crystal; system; method; γ_surf [J m⁻²]
beta-WB(001) surface; 6.2 Å thick; PET-MAD-S 1.6 (machine-learned potential); 3.5